rhombohedral tantalum vanadium rhenium oxide (Ta4V2Re4O29) [No. 155]; r²SCAN+rVV10; magnetic moment per atom 0.00 μ_B/atom